Calculated properties

tetragonal MgCd2HgSe4 (I-42m, No. 121) was studied in PET-OMat-S (machine-learned potential), where its elastic constant C44 equals 21.93 GPa, its Hill-averaged Poisson ratio equals 0.345, its isotropic aggregate VP equals 3.450 km s⁻¹, its vt (polycrystal) equals 1.680 km s⁻¹ and its elastic Debye temperature θD equals 182.2 K.

trigonal Co3Pd2Ni3 (P3m1, No. 156) was studied in SevenNet-l3i5 (machine-learned potential), where its elastic constant C44 equals 59.37 GPa and its Hill-averaged Poisson ratio equals 0.368.

tetragonal KCdBi (P4/nmm, No. 129) was studied in PET-OMAD-S (machine-learned potential), where its elastic constant C44 equals 9.47 GPa, its Hill-averaged Poisson ratio equals 0.263, its isotropic aggregate VP equals 2.426 km s⁻¹, its vt (polycrystal) equals 1.376 km s⁻¹ and its elastic Debye temperature θD equals 142.2 K.

Within HSE06, tetragonal Zr2SiGeO8 (I-4m2, No. 119) is found to have an elastic constant C44 of 98.17 GPa, a Hill-averaged Poisson ratio of 0.306, an isotropic aggregate VP of 8.368 km s⁻¹, a vt (polycrystal) of 4.425 km s⁻¹ and an elastic Debye temperature θD of 656.3 K.

Within MACE-MPA-0 (machine-learned potential), Hf2Zr2NbN5 (I4mm) is found to have an elastic constant C44 of 86.17 GPa, a Hill-averaged Poisson ratio of 0.312, an isotropic aggregate VP of 6.579 km s⁻¹, a vt (polycrystal) of 3.438 km s⁻¹ and an elastic Debye temperature θD of 503.2 K.

Within MACE-MPA-0 (machine-learned potential), trigonal BaPb2S3 (P-3m1, No. 164) is found to have an elastic constant C44 of 32.89 GPa and a Hill-averaged Poisson ratio of 0.270.

trigonal Ir2Rh3Co5 (P3m1, No. 156) was studied in MACE-MPA-0 (machine-learned potential), where its elastic constant C44 equals 91.31 GPa and its Hill-averaged Poisson ratio equals 0.300.

tetragonal AuAg4 (I4/m, No. 87) was studied in PET-MAD-S 1.6 (machine-learned potential), where its elastic constant C44 equals 39.78 GPa, its Hill-averaged Poisson ratio equals 0.364, its isotropic aggregate VP equals 3.295 km s⁻¹, its vt (polycrystal) equals 1.525 km s⁻¹ and its elastic Debye temperature θD equals 196.9 K.

Within MACE-MPA-0 (machine-learned potential), tetragonal Mg8LaAg4 (I4/mmm, No. 139) is found to have an elastic constant C44 of 18.46 GPa and a Hill-averaged Poisson ratio of 0.293.

Within PET-MAD-S 1.6 (machine-learned potential), tetragonal LaPdGeN (P4/nmm, No. 129) is found to have an elastic constant C44 of 63.20 GPa, a Hill-averaged Poisson ratio of 0.323, an isotropic aggregate VP of 4.747 km s⁻¹, a vt (polycrystal) of 2.428 km s⁻¹ and an elastic Debye temperature θD of 312.3 K.

Within Stillinger-Weber (force field), rhombohedral Cd4HgS3Se2 (R3m, No. 160) is found to have an elastic constant C44 of 30.73 GPa, a Hill-averaged Poisson ratio of 0.262, an isotropic aggregate VP of 4.241 km s⁻¹, a vt (polycrystal) of 2.408 km s⁻¹ and an elastic Debye temperature θD of 269.0 K.

hexagonal Mg3Lu3Ir2Au (P-62m, No. 189) was studied in PET-MAD-S 1.6 (machine-learned potential), where its elastic constant C44 equals 52.84 GPa, its frequency of the highest optical mode at Γ in the computed cell equals 320.6 cm⁻¹, its Hill-averaged Poisson ratio equals 0.341, its isotropic aggregate VP equals 3.547 km s⁻¹, its vt (polycrystal) equals 1.742 km s⁻¹ and its elastic Debye temperature θD equals 215.0 K.

trigonal RuRhCoAl3 (P3m1, No. 156) was studied in MACE-MPA-0 (machine-learned potential), where its elastic constant C44 equals 109.3 GPa, its Hill-averaged Poisson ratio equals 0.253, its isotropic aggregate VP equals 6.946 km s⁻¹, its vt (polycrystal) equals 3.995 km s⁻¹ and its elastic Debye temperature θD equals 562.1 K.

tetragonal Mg2CdHgSe4 (I-4, No. 82) was studied in PET-OMAD-S (machine-learned potential), where its elastic constant C44 equals 19.20 GPa, its frequency of the highest optical mode at Γ in the computed cell equals 282.6 cm⁻¹, its Hill-averaged Poisson ratio equals 0.375, its isotropic aggregate VP equals 3.563 km s⁻¹, its vt (polycrystal) equals 1.594 km s⁻¹ and its elastic Debye temperature θD equals 177.9 K.

hexagonal YPdAs (P63mc, No. 186) was studied in SevenNet-0 (machine-learned potential), where its elastic constant C44 equals 29.75 GPa, its Hill-averaged Poisson ratio equals 0.369, its isotropic aggregate VP equals 4.054 km s⁻¹, its vt (polycrystal) equals 1.847 km s⁻¹ and its elastic Debye temperature θD equals 227.6 K.

ScPd14Zn (P4/mmm) was studied in PET-OMat-S (machine-learned potential), where its elastic constant C44 equals 69.19 GPa and its Hill-averaged Poisson ratio equals 0.370.

Within SevenNet-0 (machine-learned potential), TiMoSn (I4/mmm) is found to have an elastic constant C44 of 17.12 GPa, a Hill-averaged Poisson ratio of 0.418, an isotropic aggregate VP of 4.509 km s⁻¹, a vt (polycrystal) of 1.696 km s⁻¹ and an elastic Debye temperature θD of 211.3 K.

rhombohedral cesium hexafluoroiodate(V) (R-3, No. 148) was studied in PET-MAD-S 1.6 (machine-learned potential), where its elastic constant C44 equals 4.68 GPa, its Hill-averaged Poisson ratio equals 0.242, its isotropic aggregate VP equals 2.475 km s⁻¹, its vt (polycrystal) equals 1.445 km s⁻¹ and its elastic Debye temperature θD equals 179.5 K.

Within EAM (force field), tetragonal Mg3Zr4 (I4/mmm, No. 139) is found to have an elastic constant C44 of 45.73 GPa, a Hill-averaged Poisson ratio of 0.340, an isotropic aggregate VP of 5.036 km s⁻¹, a vt (polycrystal) of 2.482 km s⁻¹ and an elastic Debye temperature θD of 294.6 K.

hexagonal Mg4Pd2GaAl (P-6m2, No. 187) was studied in PET-OMAD-S (machine-learned potential), where its elastic constant C44 equals 37.57 GPa, its Hill-averaged Poisson ratio equals 0.281, its isotropic aggregate VP equals 5.242 km s⁻¹, its vt (polycrystal) equals 2.893 km s⁻¹ and its elastic Debye temperature θD equals 368.1 K.

When Nb0.2Mo0.8 (alloy, bcc, Im-3m) is measured, the Debye temperature is 461 K (calorimetric). tetragonal NbMo4 (I4/m, No. 87) was studied in PET-OMat-S (machine-learned potential), where its elastic constant C44 equals 79.03 GPa, its Hill-averaged Poisson ratio equals 0.319, its isotropic aggregate VP equals 6.097 km s⁻¹, its vt (polycrystal) equals 3.145 km s⁻¹ and its elastic Debye temperature θD equals 413.9 K.

Within SevenNet-l3i5 (machine-learned potential), tetragonal BeAg2SiTe4 (I-4, No. 82) is found to have an elastic constant C44 of 18.28 GPa, a Hill-averaged Poisson ratio of 0.351, an isotropic aggregate VP of 3.359 km s⁻¹, a vt (polycrystal) of 1.609 km s⁻¹ and an elastic Debye temperature θD of 175.4 K.

hexagonal Ca3Bi2Sb (P63/mcm, No. 193) was studied in PBEsol, where its elastic constant C44 equals 22.67 GPa, its Hill-averaged Poisson ratio equals 0.331, its isotropic aggregate VP equals 3.181 km s⁻¹, its vt (polycrystal) equals 1.599 km s⁻¹ and its elastic Debye temperature θD equals 166.4 K.

tetragonal TiIrO4 (I41md, No. 109) was studied in PBEsol, where its elastic constant C44 equals 102.4 GPa, its frequency of the highest optical mode at Γ in the computed cell equals 741.4 cm⁻¹, its Hill-averaged Poisson ratio equals 0.351, its isotropic aggregate VP equals 6.835 km s⁻¹, its vt (polycrystal) equals 3.276 km s⁻¹ and its elastic Debye temperature θD equals 500.7 K.